Simulation summary

Within PBEsol, the Co-Ni-Pt-Al compound Co2Ni3Pt3Al4 [Pm, monoclinic] (1/1 superlattice) is found to have an average volume per atom of 12.6 A^3/atom.